Simulation summary

HSE run on CoPdNi4 in P3m1 finished: formation energy per atom = -0.09 eV/atom